Simulation summary

According to OFR2, ScInPbCl6 (P312) (ε_[0001] = +0.5%, uniaxial) has an elastic strain energy of 0.459 meV atom⁻¹ and a uniaxial stress (+ tensile, − compressive) of 0.042 GPa.